We ran ωB97X-D3(BJ) on the gas-phase reaction MoO2Br2 + SiCl(OSiH3)3 → MoO2BrCl + SiBr(OSiH3)3 (second reactant: a molecular model of a chloride; surface modeled: silica) and found that its d(Mo-Br) for the reacting bond of reactant 1 is 2.38 Å, its MBO of the reacting Mo–Br bond in reactant 1 is 1.03, its Hirshfeld charge q_Mo in reactant 1 is 0.83 e, its internuclear distance of the reacting Si–Cl bond in the second reactant is 2.06 Å, its second-reactant Mayer bond order for the Si–Cl bond that undergoes reaction is 1.12 and its net atomic charge of the reacting Si in reactant 2 by Hirshfeld partitioning is 0.57 e.
We ran HSE on the complex formed by a native O interstitial and Sn on the Si site in alpha-quartz SiO2 (charge +1, spin 1/2, about C1 symmetry, nucleus: Si with 4 O at 1.61 to 1.62 Å, 3.67 Å from the atom with the most spin) (remark: the isotropic part lacks core polarization) and found that its weakest principal silicon-29 hyperfine coupling is -0.26 MHz, its intermediate-magnitude principal value of the ²⁹Si hyperfine tensor is 0.53 MHz and its ²⁹Si HF tensor principal value Aii (largest in magnitude) is 0.55 MHz.
We ran r2SCAN-D4//ωB97X-D3(BJ) on the gas-phase dissociative electron attachment e⁻ + ZnEt2(SMe2) → ZnEt(SMe2)⁻ (as loosely held pieces) + C2H5 (remark: not checked against measurements) and found that its thermochemical threshold at 0 K is 1.93 eV.
When adsorbed layer of O atoms on Al/Rh-terminated RhAl(110) (1.01 nm² cell) is calculated with rev-vdW-DF2 (remark: not checked against measurements; the surface itself rearranges; at best metastable in rev-vdW-DF2; lies above a mixture of thinner and denser layers in rev-vdW-DF2; may be far too high, as forms that rebuild the surface were set aside), the ΔEf per adsorbate at 13.8 nm^-2 vs. O2(g), mean is -2.57 eV.
When Y on the Zn site in wurtzite ZnO (charge +1, no free-carrier scattering, 1e20 defects/cm³) is calculated with r2SCAN + T-matrix and Boltzmann transport (remark: this method missed its lab check on dopants that give free carriers; the longest shear waves are probably too slow), the ⟨τph-def⁻¹⟩ at 0.5 THz (mass difference only) is 0.0016 ns⁻¹ and the ⟨τph-def⁻¹⟩ at 1 THz (mass difference only) is 0.026 ns⁻¹.
When an interstitial Ti atom in 2H-WSe2 (P63/mmc) is calculated with DD-RSH-CAM (remark: a lower state may be missing; a less sure level; may be too deep; less sure for a partly filled d or f shell; a charge may not be stable; this method missed its lab check), the (0/+) defect level above the top of the valence band is 1.36 eV and the (0/+) defect level below the bottom of the conduction band is 0.15 eV.
When an O atom (bonded to 1 Ga and 2 Zn; to 1 Ga and 3 Zn without the defect; 2.81 Å from the defect) at an O vacancy holding two H (charge 0; as two H on metals; the missing O was bonded to 3 In and 1 Zn; nearest metals In at 2.1 Å, In at 2.3 Å, Zn at 2.3 Å, In at 2.4 Å and Zn at 2.9 Å) in amorphous-phase InGaZnO4 is calculated with r²SCAN (remark: not checked against measurements; a learned potential made the glass; includes a lasting rearrangement of the glass; with the core hole its sign may differ), the ΔEB(O 1s, initial state) with respect to the pristine-film O average is 0.21 eV and the O 1s BE shift (initial state only, same atom, defective minus pristine) is -0.23 eV.
We ran transition-state theory on ωB97M-V//r2SCAN+rVV10 on tricarbonyl(trimethylenemethane)ruthenium adsorbed on a full inhibitor layer of butanoic acid (bound by nPrCOOH + NH2* → C4H7O2* + NH3; 4.3 per nm²), less one molecule per cell, on amorphous Si3N4 with 4.3 NH2 and 4.3 NH per nm² (1.16 nm² cell, gas at 10 Pa) (remark: not checked against measurements; one patch of a glass that a learned potential made; the slab has a lower form; with estimated vibrations) and found that its log10 of the equilibrium fractional coverage of the molecular (non-dissociated) precursor state at 250 °C, ignoring its reactions is -8.1.
When the reaction Ru(acac)2(CO)2* → Ru(CH3C(O)CC(CH3)O)(acac)(CO)2* + H* on Al-terminated RuAl(100) precovered with 1.9 acac per nm² (1.61 nm² cell, acac: acetylacetonate) is calculated with r2SCAN+rVV10//rev-vdW-DF2 (remark: the same calculation in rev-vdW-DF2 missed its lab check on clean surfaces' barriers; the barrier may be too high, as the path starts above the reactants' lowest state; any barrier to entering the layer is left out), the transition-state energy referenced to the vapor-phase reactant is -2.38 eV.
When a Hf atom (in Cl2Hf; bonded to 2 Cl, and to 3 O of the surface) of the adsorbed product of the step HfCl3* → HfCl2* + Cl* (earlier: HfCl4 dissociates at its bond to Cl) on bare monoclinic HfO2(-111) (coverage 0.76 per nm²) is calculated with r2SCAN ΔSCF on r2SCAN+rVV10 geometries (remark: its lab check passed, but had no case like this; the product may have lower forms; less sure for a transition metal in a compound), the Hf 4f7/2 binding energy shift relative to the substrate peak is 0.12 eV, the initial-state contribution to the Hf 4f7/2 core-level shift relative to the substrate peak is -0.07 eV and the Hf 4f7/2 XPS shift due to final-state effects, measured from the substrate's own peak is 0.19 eV.
When F on C's site next to a vacancy of Si in 4H-SiC (P63mc) (4H polytype, charge +1, spin 1, on the hexagonal site of Si and the quasi-cubic site of C, about Cs symmetry, nucleus: C with 3 Si at 1.83 Å, with the most spin, mean of 3 alike) is calculated with HSE, the ¹³C hyperfine A-tensor eigenvalue closest to zero is 44.9 MHz, the middle principal component of the carbon-13 HFC tensor (ordered by magnitude) is 45.6 MHz, the A(¹³C) principal value (largest in magnitude) is 115 MHz and the core contribution to A_iso(¹³C) is -26.2 MHz.
When an ordered monolayer of the amine C12H27N (R-NH2 → RNH2*, R = dodecyl) on pristine Ru(0001) is calculated with BEEF-vdW on rev-vdW-DF2 geometries (remark: not checked against measurements; a small difference, which magnifies errors), the ΔE per added molecule (3.97 → 4.54 molecules/nm², ΔE < 0 favorable) is -0.7 eV and the ΔE per added molecule (4.54 → 5.29 molecules/nm², ΔE < 0 favorable) is -2.5 eV.
When the layered hexagonal polymorph of AlN (kept unbuckled) with boron on 25% of all metal sites (those of one basal plane filled before the adjacent plane is started) (stress-free, Al36B12N48 cell) is calculated with r2SCAN+rVV10, the average Bader charge per B atom is 2.21 e, the average Bader charge per Al atom is 2.52 e and the average Bader charge per N atom is -2.44 e.
We ran B3LYP-D4/C-PCM with 12 explicit outer waters on [Ga(NO3)(OH)(H2O)4]+ in water (octahedral, singlet, ligand bound by 1 O; ligand, in any protonation state: nitrate) and found that its ⟨r(Ga–O_lig)⟩ is 2.099 Å, its average Ga–O(hydroxide) bond length is 1.914 Å, its d_avg(Ga–OH₂) is 2.013 Å, its number of solute–outer water hydrogen bonds with the solute as donor is 8 and its no. of H-bonds accepted from outer H₂O is 5.
When Mg on the Ga site in cubic GaP (charge -1, no free-carrier scattering, 1e20 defects/cm³) is calculated with r2SCAN + T-matrix and Boltzmann transport (remark: this method missed its lab check on dopants that give free carriers; the defect's scattering is probably a little low), the lattice thermal conductivity κL at 300 K including only the force-constant perturbation of the defect is 59.3 W/(m K).
When the reaction C2H3O2* + H* → AcOH at a full inhibitor layer of acetic acid (bound by AcOH + OH* → C2H3O2* + H2O; 5.4 per nm²) on amorphous Al2O3 with 7.2×10¹⁴ OH/cm² (1.11 nm² cell) is calculated with optB88-vdW//r2SCAN+rVV10 (remark: r2SCAN+rVV10 missed its lab check on layers' densities and losses; one patch of a glass that a learned potential made; other bonds change too; the slab has a lower form), the reaction energy to the separated products is 1.78 eV and the energy required to desorb the gaseous product is 0.53 eV.